4H-silicon carbide, V_Si–V_Si, on hexagonal and quasi-cubic Si lattice sites, respectively, total spin moment 6 μB in the -2 charge state and 5 μB in the -3 charge state, a metastable rather than ground state in the -2 and -3 charge states; HSE06 hybrid DFT (remark: the same atoms are lower as another defect; the pair isn't bound at some charges; such values missed their lab check); relaxation energy (charge -2, from the geometry of charge -3): 0.32 eV; Huang Rhys factor (charge -2, from the geometry of charge -3): 4.6; effective phonon energy (charge -2, along the -2/-3 configuration coordinate): 60 meV; relaxation energy (charge -3, from the geometry of charge -2): 0.32 eV; Huang Rhys factor (charge -3, from the geometry of charge -2): 4.3; effective phonon energy (charge -3, along the -2/-3 configuration coordinate): 64 meV
monoclinic HfO2 in P21/c, Hg on Hf's site, net spin 0 μB at charge +2 and 1 μB at charge +1; r2SCAN meta-GGA (remark: such values missed their lab check); relaxation energy (charge +2, from the geometry of charge +1): 0.79 eV; Huang Rhys factor (charge +2, from the geometry of charge +1): 28; effective phonon energy (charge +2, along the +2/+1 configuration coordinate): 21 meV; relaxation energy (charge +1, from the geometry of charge +2): 1.01 eV; Huang Rhys factor (charge +1, from the geometry of charge +2): 41; effective phonon energy (charge +1, along the +2/+1 configuration coordinate): 19 meV
α-quartz silica in P3221, Sn_Si–V_O, net magnetization 0 μB (q = 0), 1 μB (q = -1); DD-r2SCAN (remark: such values missed their lab check); relaxation energy (charge 0, from the geometry of charge -1): 1.80 eV; Huang Rhys factor (charge 0, from the geometry of charge -1): 79; effective phonon energy (charge 0, along the 0/-1 configuration coordinate): 19 meV; relaxation energy (charge -1, from the geometry of charge 0): 1.95 eV; Huang Rhys factor (charge -1, from the geometry of charge 0): 77; effective phonon energy (charge -1, along the 0/-1 configuration coordinate): 22 meV
β-Ga2O3 in C2/m, vacancy of Ga, on the Ga site with 4 O neighbours at a mean 1.84 Å, net spin 1 μB at charge -2 and 0 μB at charge -3, in a metastable form at charge -2; HISS (remark: one charge is never the lowest (negative U); such values missed their lab check); relaxation energy (charge -2, from the geometry of charge -3): 1.37 eV; Huang Rhys factor (charge -2, from the geometry of charge -3): 40; effective phonon energy (charge -2, along the -2/-3 configuration coordinate): 30 meV; relaxation energy (charge -3, from the geometry of charge -2): 1.59 eV; Huang Rhys factor (charge -3, from the geometry of charge -2): 40; effective phonon energy (charge -3, along the -2/-3 configuration coordinate): 36 meV
α-Al2O3 in R-3c, Ir on Al's site, net spin 3 μB at charge +3 and 2 μB at charge +2; r2SCAN meta-GGA (remark: one charge would lose its carrier to a band; from an extrapolated curve; such values missed their lab check); relaxation energy (charge +3, from the geometry of charge +2): 0.76 eV; Huang Rhys factor (charge +3, from the geometry of charge +2): 9.4
β-silicon nitride, Ge_Si, net magnetization 0 μB (q = 0), 1 μB (q = -1); HISS (remark: one charge is never the lowest (negative U); such values missed their lab check); relaxation energy (charge 0, from the geometry of charge -1): 1.81 eV; Huang Rhys factor (charge 0, from the geometry of charge -1): 36; effective phonon energy (charge 0, along the 0/-1 configuration coordinate): 46 meV; effective phonon energy (charge -1, along the 0/-1 configuration coordinate): 44 meV; emission width at 0 K (hole capture at charge -1): 0.74 eV
hexagonal lanthanum oxide in P-3m1, Zr_La, total spin moment of 0 μB in the +1 charge state and 1 μB in the 0 charge state, with a metastable structure in the +1 charge state; DD-r2SCAN (remark: such values missed their lab check); relaxation energy (charge +1, from the geometry of charge 0): 1.19 eV; Huang Rhys factor (charge +1, from the geometry of charge 0): 34; effective phonon energy (charge +1, along the +1/0 configuration coordinate): 31 meV; effective phonon energy (charge 0, along the +1/0 configuration coordinate): 29 meV
germanium (Ge), Fe_Ge, net magnetization 5 μB (q = -1), 4 μB (q = -2); r2SCAN meta-GGA (remark: one charge would lose its carrier to a band; such values missed their lab check); relaxation energy (charge -1, from the geometry of charge -2): 0.05 eV; Huang Rhys factor (charge -1, from the geometry of charge -2): 2.7; effective phonon energy (charge -1, along the -1/-2 configuration coordinate): 19 meV; relaxation energy (charge -2, from the geometry of charge -1): 0.05 eV; Huang Rhys factor (charge -2, from the geometry of charge -1): 2.6; effective phonon energy (charge -2, along the -1/-2 configuration coordinate): 19 meV
aluminum nitride (AlN), Y_Al–V_Al, total spin moment of 1 μB in the -2 charge state and 0 μB in the -3 charge state, with a metastable structure in the -3 charge state; HSE06 hybrid DFT (remark: such values missed their lab check); relaxation energy (charge -2, from the geometry of charge -3): 1.08 eV; Huang Rhys factor (charge -2, from the geometry of charge -3): 20; effective phonon energy (charge -2, along the -2/-3 configuration coordinate): 48 meV; relaxation energy (charge -3, from the geometry of charge -2): 0.93 eV; Huang Rhys factor (charge -3, from the geometry of charge -2): 20; effective phonon energy (charge -3, along the -2/-3 configuration coordinate): 41 meV
zinc-blende Si0.5Ge0.5, B_i, ordered alloy, total magnetic moment 1 μB for q = 0 and 0 μB for q = -1, metastable configuration for q = -1; r2SCAN meta-GGA (remark: one charge is never the lowest (negative U); a lower electronic state was found; such values missed their lab check); relaxation energy (charge 0, from the geometry of charge -1): 0.24 eV; Huang Rhys factor (charge 0, from the geometry of charge -1): 23; effective phonon energy (charge 0, along the 0/-1 configuration coordinate): 10 meV; relaxation energy (charge -1, from the geometry of charge 0): 0.23 eV; Huang Rhys factor (charge -1, from the geometry of charge 0): 16; effective phonon energy (charge -1, along the 0/-1 configuration coordinate): 14 meV
silicon (Si), Co_Si, net magnetization 2 μB (q = -1), 3 μB (q = -2); HISS (remark: such values missed their lab check); relaxation energy (charge -1, from the geometry of charge -2): 0.11 eV; Huang Rhys factor (charge -1, from the geometry of charge -2): 4.5; effective phonon energy (charge -1, along the -1/-2 configuration coordinate): 26 meV; relaxation energy (charge -2, from the geometry of charge -1): 0.11 eV; Huang Rhys factor (charge -2, from the geometry of charge -1): 4.4; effective phonon energy (charge -2, along the -1/-2 configuration coordinate): 26 meV
cubic diamond (carbon), Ni_C, net magnetization 3 μB (q = -1), 2 μB (q = -2); DD-r2SCAN (remark: such values missed their lab check); relaxation energy (charge -1, from the geometry of charge -2): 0.22 eV; Huang Rhys factor (charge -1, from the geometry of charge -2): 4.9; effective phonon energy (charge -1, along the -1/-2 configuration coordinate): 45 meV; relaxation energy (charge -2, from the geometry of charge -1): 0.19 eV; Huang Rhys factor (charge -2, from the geometry of charge -1): 4.3; effective phonon energy (charge -2, along the -1/-2 configuration coordinate): 44 meV
IGZO (InGaZnO4) in P2/m, P_O, cation-ordered structure, O site coordinated by 3 In + 1 Zn, average distance 2.12 Å, total magnetic moment 0 μB for q = +7 and 1 μB for q = +6, metastable configuration for q = +6; HSE06 hybrid DFT (remark: it has rearranged away from the named sites; one charge is never the lowest (negative U); an unsure charge correction; such values missed their lab check); relaxation energy (charge +7, from the geometry of charge +6): 1.19 eV; Huang Rhys factor (charge +7, from the geometry of charge +6): 55; effective phonon energy (charge +7, along the +7/+6 configuration coordinate): 18 meV; effective phonon energy (charge +6, along the +7/+6 configuration coordinate): 16 meV; emission width at 0 K (hole capture at charge +6): 0.46 eV
gallium nitride (GaN), Ge_N, total spin moment of 0 μB in the +5 charge state and 1 μB in the +4 charge state, with a metastable structure in the +4 charge state; HISS (remark: it has rearranged away from the named sites; the same atoms are lower as another defect; one charge is never the lowest (negative U); an unsure charge correction; such values missed their lab check); relaxation energy (charge +5, from the geometry of charge +4): 1.46 eV; Huang Rhys factor (charge +5, from the geometry of charge +4): 46; effective phonon energy (charge +5, along the +5/+4 configuration coordinate): 30 meV; relaxation energy (charge +4, from the geometry of charge +5): 1.57 eV; Huang Rhys factor (charge +4, from the geometry of charge +5): 48; effective phonon energy (charge +4, along the +5/+4 configuration coordinate): 31 meV
indium phosphide (InP), Au_In, net magnetization 1 μB (q = -1), 0 μB (q = -2); HSE06 hybrid DFT (remark: such values missed their lab check); relaxation energy (charge -1, from the geometry of charge -2): 0.14 eV; Huang Rhys factor (charge -1, from the geometry of charge -2): 10; effective phonon energy (charge -1, along the -1/-2 configuration coordinate): 12 meV; relaxation energy (charge -2, from the geometry of charge -1): 0.14 eV; Huang Rhys factor (charge -2, from the geometry of charge -1): 10; effective phonon energy (charge -2, along the -1/-2 configuration coordinate): 12 meV
baddeleyite (zirconia), Ge_Zr, net magnetization 0 μB (q = 0), 1 μB (q = -1); HISS (remark: one charge is never the lowest (negative U); such values missed their lab check); relaxation energy (charge 0, from the geometry of charge -1): 2.18 eV; Huang Rhys factor (charge 0, from the geometry of charge -1): 47; effective phonon energy (charge 0, along the 0/-1 configuration coordinate): 44 meV; effective phonon energy (charge -1, along the 0/-1 configuration coordinate): 30 meV